First-principles data

- one F atom on free-standing graphene with a divacancy rebuilt as three pentagons and three heptagons, at the transition state for passing through: RPBE-D3(0) on r2SCAN+rVV10 geometries (remark: bonds of the sheet break open; the spin state depends on the k-mesh) total m_spin 0.00 Bohr magnetons
- initially bare cubic TaN(100), after replacing 10.4 N per nm² by 2 O each, 0.77 nm² cell: r2SCAN+rVV10 (remark: a rebuilt layer, which a real surface needn't reach; r2SCAN+rVV10's magnetism here may be an artefact; the slab may be too thin; the starting surface has a lower form) broken back-bond count per simulation cell 7
- 4H-SiC, vacancy-assisted diffusion of substitutional S on Si sites, path: the lowest for long-range travel within one plane, charge +1: DFT-r2SCAN (remark: not checked against measurements) E_m 5.76 eV
- formation of surface-bound C₆H₆ and H from adsorbed cyclo[CH₂CHCHCHCHCH] on Ir(100): harmonic transition-state theory on RPBE//rev-vdW-DF2 base-10 logarithm of the forward reaction rate constant in s⁻¹ at 200 °C 7.2, base-10 logarithm of the forward reaction rate constant in s⁻¹ at 300 °C 8.3, base-10 logarithm of the forward reaction rate constant in s⁻¹ at 400 °C 9.0, 300 °C reverse rate constant per site at unit coverages, log10(k/s⁻¹) 1.8
- bare (100) surface of MgO, ordered monolayer of the alcohol C12H26O (R-OH → RO* + H*, R = dodecyl, H* on a surface anion): r2SCAN+rVV10 on rev-vdW-DF2 geometries (remark: this kind of calculation missed its lab check; at one density or more, protons moved, so the layer isn't quite the equation's product) coverage Γ of lowest E per molecule (tested at 3.25, 3.79 and 4.55) 4.55 molecules/nm²
- HF₂⁻-induced rupture of the Si–Si bond in the model silicon cluster SiF₃-SiF₃ in water, 3 further explicit waters, etchant at 1 mol/L, associative path: PBE0-D3(BJ)/SMD//B3LYP-D4 (remark: this method missed its lab check) ΔG of the product complex vs. separated reactants (25 °C) -162.4 kJ/mol
- 8-formula-unit anatase TiO₂ cell containing 1 Al_Ti and 1 Cl_O, lowest arrangement found, stress-free, space group P1, the ideal anatase cell's axes a ≤ b: DFT (LDA) (remark: the same calculation in r2SCAN+rVV10 missed its lab check; the cell is polar, so this may be a frozen ferroelectric's response) relative contribution of the soft mode to the lattice dielectric constant along c 0.16
- diamond cubic Si, Ge–C defect pair (Ge_Si–Cᵢ), net spin 0 μB at charge 0 and 1 μB at charge -1: DFT-HSE06 ΔQ (0/-1) 1.83 amu^½ Å, peak atomic displacement for the 0/-1 charge-state pair 0.31 Å
- reaction Cu(dmap)2* → Cu(dmap)* + dmap* on Al/Cu-terminated η2-CuAl(001) (axes b < c < a), dmap: 1-dimethylamino-2-propoxide: optB88-vdW//rev-vdW-DF2 (remark: this method puts whole depositions too far uphill) energy of reaction with all species adsorbed separately -0.68 eV
- clean GaAs(001)-c(4×4)β surface, reaction AsH2C(CH3)3(g) → AsHC(CH3)3* + H* (dissociative adsorption) at the two atoms of one dimer (bare As and bare As), the dimer is the middle one of its block, 1.28 nm² cell: RPBE//r2SCAN+rVV10 (remark: not checked against measurements) energy of adsorption before reaction, with negative values for bound states 0.25 eV, reaction energy for the lowest-energy site found, from separated reactants to product 0.25 eV
- the reaction Rh(cyclo[CH2CHCHCHCHCH])* → Rh* + cyclo[CH2CHCHCHCHCH]* on Rh(100): r2SCAN+rVV10//rev-vdW-DF2 (remark: this method puts whole depositions too far uphill; a bond is so stretched that an adsorbate may be little more than its pieces) energy of reaction with all species adsorbed separately -0.13 eV
- hexagonal TaB₂ in P6/mmm, vacancy-mediated migration of Ag, on Ta's site, paired with a vacancy of Ta: RPBE on r2SCAN geometries (remark: the same calculation in r2SCAN missed its lab check; an upper bound) activation energy of diffusion at a fixed vacancy concentration 5.33 eV
- ceria (CeO₂) in Fm3̄m, Hf at the Ce position (Hf_Ce): DFT-HSE06 ZPL position for electron capture by a center of charge +3 2.69 eV, reorganisation energy λ for electron capture by a centre of charge +3 1.06 eV, ⟨ħω⟩ (e⁻ capture, initial q = +3) 91 meV, HR factor S, lower limit (e⁻ capture, charge state +3) 11.7, configuration-coordinate crossing-point barrier for electron capture by the +3 charge state 0.62 eV, emission maximum assuming radiative electron capture by a center of charge +3 1.62 eV
- β-Ga2O3 in C2/m, Re on Ga's site, on the Ga site with 6 O neighbours at a mean 2.00 Å, net spin 1 μB at charge +3 and 2 μB at charge +2: HISS (remark: this method missed its lab check) triple donor level (2+/3+) above E_v 1.42 eV, triple donor level (2+/3+) below E_c 3.97 eV
- a-InGaZnO (In:Ga:Zn = 3:2:1), O atom (bonded to 2 In and 1 Ga; 3.50 Å from the defect) at an O vacancy (charge +2; the missing O was bonded to 1 In and 2 Ga; nearest metals In at 2.3 Å, Ga at 2.3 Å, Ga at 2.4 Å, In at 2.9 Å and In at 3.4 Å): DFT-r2SCAN (remark: not checked against measurements; a learned potential made the glass; includes a lasting rearrangement of the glass; without the cell's charged background, about 0.2 eV higher per unit of positive charge; with the core hole its sign may differ) O 1s binding energy shift without final-state effects, relative to the O average in the defect-free film 0.18 eV, initial-state ΔBE(O 1s) vs. the same atom without the defect -0.17 eV
- single titanium adatom on the clean (100) surface of germanium with a p(2×2) buckled-dimer reconstruction, including any reaction with the surface: rev-vdW-DF2 (remark: the same calculation in r2SCAN+rVV10 missed its lab check; an atom lies within the surface; it reacts with the surface, and a lower structure may well be missing) energy released on adsorbing a free atom from vacuum (positive if exothermic) 5.64 eV